DFT results

Calculations on the reaction AlH(iPr-amd)* → Al(iPr-amd)* + H* on Al-terminated NiAl(100) (iPr-amd: N,N'-diisopropylacetamidinate) with optB88-vdW//rev-vdW-DF2 (remark: the same calculation in rev-vdW-DF2 missed its lab check) yield an activation energy from the adsorbed reactant of 1.30 eV. With r2SCAN+rVV10//rev-vdW-DF2, we obtain for the reaction Ni(cyclo[C(CHCH3)CHCHCHCH])(EtCp)* → Ni(EtCp)* + cyclo[C(CHCH3)CHCHCHCH]* on Ni/Si-terminated NiSi(010) (axes b < a < c) (remark: the same calculation in rev-vdW-DF2 missed its lab check; an adsorbate's ring lies on the surface, and has nearly left its metal; the surface itself rearranges) an activation energy from the adsorbed reactant of 0.58 eV. With rev-vdW-DF2, we obtain for the reaction Rh(acac)3* → Rh(acac)2* + acac* on Rh(111) precovered with 3.8 CO per nm² (1.57 nm² cell, acac: acetylacetonate) (remark: this method missed its lab check on clean surfaces' barriers; DFT didn't follow the whole path) an activation energy from the adsorbed reactant of 1.22 eV. Calculations on the surface reaction CO(ads) → C(ads) + O(ads) on Ir(111) with CO preadsorbed at a coverage of 3.9 nm⁻² (surface cell area 1.03 nm²) with r2SCAN+rVV10//rev-vdW-DF2 (remark: the same calculation in rev-vdW-DF2 missed its lab check on clean surfaces' barriers) yield an activation energy from the adsorbed reactant of 3.28 eV, a reverse activation barrier from the separately adsorbed products of 2.17 eV, a transition-state energy referenced to the vapour-phase reactant of 1.10 eV and a difference in gas-referenced transition-state energy between the covered and clean surfaces (covered − clean) of 0.28 eV. With rev-vdW-DF2, we obtain for the reaction Co(iPr-amd)2* → Co(iPr-amd)* + iPr-amd* on Co/Si-terminated CoSi(100) precovered with 14.1 Si per nm² (1.56 nm² cell, iPr-amd: N,N'-diisopropylacetamidinate) (remark: this method missed its lab check on clean surfaces' barriers; the barrier may be far too high, as the path may not begin at the reactant's lowest pose; the path may rise further; only an estimate, as no saddle converged) an activation energy from the adsorbed reactant of 0.60 eV and a transition-state energy referenced to the vapour-phase reactant of -1.66 eV. With optB88-vdW//rev-vdW-DF2, we obtain for the reaction HCOOH* → HCOO* + H* on Mo(110) precovered with 2.3 (Cp) per nm² (1.75 nm² cell) (remark: the same calculation in rev-vdW-DF2 missed its lab check on clean surfaces' barriers) an activation energy from the adsorbed reactant of 0.61 eV. With r2SCAN+rVV10//rev-vdW-DF2, we obtain for dissociation of adsorbed CH2CCH into CH2CC* and H* on Al-terminated Ni2Al3(10-11) (remark: the same calculation in rev-vdW-DF2 missed its lab check) an activation energy from the adsorbed reactant of 1.62 eV. Calculations on the reaction AlCl3* → AlCl2* + Cl* on Al-terminated Al3Ta(110) precovered with 7.2 Br per nm² (1.4 nm² cell) with rev-vdW-DF2 (remark: this method missed its lab check on clean surfaces' barriers; the surface itself rearranges; the layer has a lower arrangement that the search missed; may include a further rebuilding of the surface) yield an activation energy from the adsorbed reactant of 0.82 eV. With rev-vdW-DF2, we obtain for the reaction Cu(CH3CH(CH2)CH3)* → Cu(CH3C(CH2)CH3)* + H* on Al/Cu-terminated η2-CuAl(001) (axes b < c < a) (remark: this method missed its lab check; the barrier may be too low, as DFT didn't follow the whole path) an activation energy from the adsorbed reactant of 0.81 eV. With optB88-vdW//rev-vdW-DF2, we obtain for the reaction RhCl(CO)2* → RhCl(CO)* + CO* on Al/Rh-terminated RhAl(110) precovered with 5.9 Cl per nm² (1.01 nm² cell) (remark: the same calculation in rev-vdW-DF2 missed its lab check on clean surfaces' barriers; an adsorbed state may be short-lived) an activation energy from the adsorbed reactant of 0.70 eV. With RPBE//rev-vdW-DF2, we obtain for the splitting of surface-bound MoO(OH)Cl2 into surface-bound MoO2Cl2 and one hydrogen adatom on the molybdenum/silicon-terminated (110) face of tetragonal MoSi2 an activation energy from the adsorbed reactant of 0.82 eV. With RPBE//rev-vdW-DF2, we obtain for the reaction CNH2* → NH2* + C* on Sc/Si-terminated ScSi(010) (axes c < a < b) an activation energy from the adsorbed reactant of 0.76 eV. Calculations on cleavage of AlH(CH3)2* into Al(CH3)2* + H* on a RuAl(100) slab terminated by Al and pre-covered by 11.2 CO per nm² (surface cell area 1.07 nm²) with optB88-vdW//rev-vdW-DF2 (remark: the same calculation in rev-vdW-DF2 missed its lab check on clean surfaces' barriers; an adsorbed state may be short-lived; the surface itself rearranges; the layer rearranges into a higher form than its reference, and a lower one may exist) yield an activation energy from the adsorbed reactant of 1.92 eV. Calculations on the reaction Cu(hfac)(cod)* → Cu(CF3C(O)CC(CF3)O)(cod)* + H* on Al-terminated θ-CuAl2(001) precovered with 21.9 Cu per nm² (1.83 nm² cell, cod: 1,5-cyclooctadiene, hfac: hexafluoroacetylacetonate) with RPBE//rev-vdW-DF2 (remark: the surface itself rearranges; the layer rearranges into a lower form than its reference; an adsorbed state may be short-lived; it may split as it lands; the barrier may be far too high, as the path may not begin at the reactant's lowest pose; counts from the reactant's rearranged layer; the top may be too high, as its layer is in a higher form than the reactant's; the layer is metastable; the reactant is unbound in this method, so this means little) yield an activation energy from the adsorbed reactant of 1.24 eV. Calculations on N2H4* → NH2NH* + H* on Ru(10-15) with 2.2 trimethylenemethane units per nm² preadsorbed (1.35 nm² cell, tmm: trimethylenemethane) with RPBE//rev-vdW-DF2 (remark: the layer rearranges into a lower form than its reference; the layer has a lower arrangement that the search missed; counts from the reactant's rearranged layer; the search may have missed a lower arrangement of the layer) yield an activation energy from the adsorbed reactant of 0.72 eV and a reverse activation barrier from the separately adsorbed products of 1.01 eV. With optB88-vdW//rev-vdW-DF2, we obtain for the reaction SiH2I2* → SiHI2* + H* on Si-terminated NbSi2(10-12) precovered with 3.9 N(CH3)2 per nm² (1.53 nm² cell) (remark: the same calculation in rev-vdW-DF2 missed its lab check on clean surfaces' barriers; an adsorbed state may be short-lived; it may split as it lands; the surface itself rearranges; the layer rearranges into a higher form than its reference, and a lower one may exist; only an estimate, as no saddle converged) an activation energy from the adsorbed reactant of 0.70 eV.